Computed values

Formula & Symmetry & Theory & Density of states N(E) averaged over approximately E$_F$ ± 0.2 eV [states/eV per atom] & Mean Fermi speed [10⁵ m/s] \\
\hline
hexagonal TaNbC$_2$ & No. 187 & GGA-PBEsol & 0.841 & 3.297 \\